{"compound": "rhombohedral Mo7La7O30", "space_group": "R-3", "method": "r²SCAN+U", "mh* along c [m0]": 19}
{"compound": "La8CoRuIr2", "space_group": "P2/m", "system": "193Ir Mössbauer spectrum", "method": "DFT (r2SCAN)", "Ir isomer shift relative to Ir metal [mm/s]": 3.67}